DFT results

KO2 (space group Immm); DFT (r2SCAN); D_calc: 2.34 g/cm3 [experiment: KO2 (I4/mmm): density = 2.158 g/cm³ (293 K)]
CrMnZn2 (space group Pm); DFT (r2SCAN); enthalpy of formation: -0.03 eV atom⁻¹
La2RuCu3 (space group Cm); DFT (r2SCAN); real part ε_1 of the complex permittivity for 633 nm light: -3.2; imaginary dielectric function ε_2(633 nm): 24
BaSc2Bi2O (space group P4/mmm); r²SCAN+rVV10; plasma frequency: 1.80 eV; root mean square (RMS) electron velocity on the Fermi surface: 4.66 ×10⁵ m/s; figure of merit ρ_0λ: 74.7 ×10⁻¹⁶ Ω m²; smallest principal plasma frequency: 1.41 eV; largest intraband plasma frequency: 2.39 eV; resistivity × MFP along the best axis: 52.6 ×10⁻¹⁶ Ω m²
Ti6VSb (space group Amm2); DFT (r2SCAN); enthalpy of formation: -0.17 eV atom⁻¹
CeCu3Mn4O12 (space group Im-3); r²SCAN+U; O NQR frequency ν_NQR (highest line): 1.10 MHz
ZrIrAs (space group Imm2); DFT (r2SCAN); L* (CIELAB colour): 74; a* (CIELAB colour): 4; CIELAB b*: -3; colour coordinate C* (CIELAB): 5
Ba4NiTa10O30 (space group C2); hybrid DFT (HSE06); calculated VBM–CBM gap: 3.93 eV
Fe8Sn2B3 (space group Pmmn), 119Sn Mössbauer resonance; DFT (r2SCAN); δ(Sn) relative to CaSnO3 or SnO2: 1.62 mm/s; ΔE_Q(Sn): -1.10 mm/s; electric field gradient V_zz at Sn: 11.9 ×10²¹ V/m²; η of the EFG at Sn: 0.85
Pd6AgAs (space group C2/m); DFT (r2SCAN); σ_abs/V for a small spherical nanoparticle in water at λ = 400–700 nm: 20 μm²/μm³; σ_abs/V for a small spherical nanoparticle in water at λ = 700–1350 nm: 4.7 μm²/μm³
MnNi2Ir (space group P4/mmm); DFT (r2SCAN); interband part of Im ε(ω) at a photon energy of 3 eV: 20; interband part of Im ε(ω) at a photon energy of 5 eV: 5.6
Pd2CuGa8 (space group C2/m); DFT (r2SCAN); shortest Pd–Ga bond length: 2.47 angstrom; shortest Cu–Ga bond length: 2.52 angstrom; closest Ga–Ga contact distance: 2.55 angstrom
Zr2W4Al3C3 (space group C2/c); DFT (r2SCAN); plasma frequency: 2.17 eV; root mean square (RMS) electron velocity on the Fermi surface: 2.34 ×10⁵ m/s; figure of merit ρ_0λ: 26.4 ×10⁻¹⁶ Ω m²; smallest principal plasma frequency: 1.77 eV; largest intraband plasma frequency: 2.54 eV; resistivity × MFP along the best axis: 19.5 ×10⁻¹⁶ Ω m²
CaZn4Ge2 (space group P2/m); DFT (r2SCAN); second-order elastic constant C46: -0.6 GPa
V3CoRh2 (space group Cmmm); DFT (r2SCAN); bulk modulus: 212 GPa
Fr3KCl4 (space group Cmmm); r²SCAN+rVV10; electric field gradient V_zz at K: 0.52 ×10²¹ V/m²; η of the EFG at K: 0.12; absolute value of the nuclear quadrupole coupling constant of potassium: 0.760 MHz; K NQR frequency ν_NQR (highest line): 0.381 MHz
Nb2FeSi2 (space group Immm); DFT (r2SCAN); electric field gradient V_zz at Nb: 4.42 ×10²¹ V/m²; η of the EFG at Nb: 0.66; absolute value of the nuclear quadrupole coupling constant of niobium: 34.2 MHz; Nb NQR frequency ν_NQR (highest line): 5.50 MHz; electric field gradient V_zz at Fe: -5.56 ×10²¹ V/m²; η of the EFG at Fe: 0.11
Ta2W3Mo (space group Cmmm); DFT (r2SCAN); DOS at E_F: 0.41 per eV per atom
Lu3TaO7 (space group Pnma); hybrid DFT (HSE06); calculated minimum vertical gap between the valence and conduction bands: 5.15 eV; calculated band gap with SOC: 5.11 eV; calculated minimum vertical band gap in the presence of SOC: 5.11 eV
Sr4MnP4 (space group P42/nmc); r²SCAN with spin–orbit coupling; magneto-crystalline anisotropy energy density K_MCA: 0.098 MJ/m³; magnetocrystalline energy: 0.15 meV per magnetic atom; spin magnetization: 0.14 T
Hf2CuGa (space group Amm2); DFT (r2SCAN); per-atom electron population of the occupied Ga(4p) states: 2.6; occupied Ga 4p band center relative to the Fermi level: -2.70 eV
V6GaSn (space group Pm-3); DFT (r2SCAN); bulk modulus: 125 GPa
Sc5NSe4 (space group I4/m); DFT (r2SCAN); shear modulus μ: 51.4 GPa; Young's modulus: 129 GPa; negative ratio of transverse to axial strain: 0.25; D_calc: 4.91 g/cm3; inverse volume compressibility: 85.3 GPa; universal anisotropy index (5G_V/G_R + K_V/K_R − 6): 0.29
YbPtGe (space group Pnma); DFT (r2SCAN); average interband contribution to Im(ε) in the 800–2500 nm range: 39
Y3TaRu4 (space group P4/mmm); DFT (r2SCAN); reflectivity at 450 nm: 44 %; reflectivity at 550 nm: 45 %; reflectivity at 633 nm: 50 %; reflectivity at 650 nm: 52 %
Mg8In3 (space group C2/m); DFT (r2SCAN); enthalpy of formation: -0.10 eV atom⁻¹
TiNi6In (space group P4/mmm); DFT (r2SCAN); maximum ρλ over the transport axes: 19.9 ×10⁻¹⁶ Ω m²; current spin polarization: -1 %
Ti2Cr (space group I4/mmm); DFT (r2SCAN); interband part of Im ε(ω) at a photon energy of 0.5 eV: 35; interband part of Im ε(ω) at a photon energy of 0.75 eV: 33; interband part of Im ε(ω) at a photon energy of 1 eV: 33; interband part of Im ε(ω) at a photon energy of 1.25 eV: 31; interband part of Im ε(ω) at a photon energy of 1.5 eV: 27; interband part of Im ε(ω) at a photon energy of 2 eV: 24
Rb2YScSe4 (space group P2/m); r²SCAN+rVV10; electron effective mass m*: 0.73 m_0
Sr2SbI (space group R-3m); r²SCAN+rVV10; per-atom electron population of the occupied Sb(5s) states: 1.8; mean energy of the filled antimony 5s states measured from the valence band edge: -7.67 eV; per-atom electron population of the occupied Sb(5p) states: 5.0; mean energy of the filled antimony 5p states measured from the valence band edge: -0.73 eV; per-atom electron population of the occupied I(5p) states: 5.7; mean energy of the filled iodine 5p states measured from the valence band edge: -4.01 eV
BaZn4Sn12 (space group Im-3); DFT (r2SCAN); Fermi-level DOS including spin-orbit effects: 0.40 per eV per atom
Rb2Cr2O7 (space group C2/c); DFT (r2SCAN); ⟨q_Bader⟩(Rb): 0.91 e; ⟨q_Bader⟩(Cr): 2.18 e; ⟨q_Bader⟩(O): -0.88 e